Simulation summary

boron nitride (BN) in Fmm2, at 4 gigapascals
functional: rev-vdW-DF2
longest distance from B to its first shell of neighbours: 1.445 Å
change in volume: -7.972 %

NiB in Cmcm, -1.2% biaxial strain in the (100) plane
functional: GGA-PBEsol
longest distance from B to its first shell of neighbours: 1.770 Å
strain normal to the (100) plane: 1.482 %